Calculated properties

I bound to a monovacancy in W (Pm-3n) (the lowest of the inequivalent W sites, equilibrium vacancy concentration, 1 bar each of HI and H$_2$, compound formation suppressed) was studied in PBEsol on rescaled r2SCAN geometries (remark: not checked against measurements), where its log10 of the iodine solubility (atoms per host atom) at 100 °C equals -64.7, its log10 of the iodine solubility (atoms per host atom) at 400 °C equals -38.2 and its log10 of the iodine solubility (atoms per host atom) at 800 °C equals -25.8.
Within r2SCAN, I trapped at a vacancy in Al (Fm-3m) (vacancies in equilibrium, under 1 bar each of HI and H2, if no compound forms) (remark: not checked against measurements) is found to have a log10 of the iodine solubility (atoms per host atom) at 100 °C of -50.9, a log10 of the iodine solubility (atoms per host atom) at 400 °C of -30.4 and a log10 of the iodine solubility (atoms per host atom) at 800 °C of -20.8.
An iodine interstitial defect ($\mathrm{I_{i}}$) in Mo (Im-3m) (p(HI) = p(H$_2$) = 1 bar, assuming no compound formation) was studied in r2SCAN (remark: not checked against measurements; the small cell strains the interstitial, raising its energy), where its log10 of the iodine solubility (atoms per host atom) at 100 °C equals -155.1, its log10 of the iodine solubility (atoms per host atom) at 400 °C equals -88.1 and its log10 of the iodine solubility (atoms per host atom) at 800 °C equals -57.0.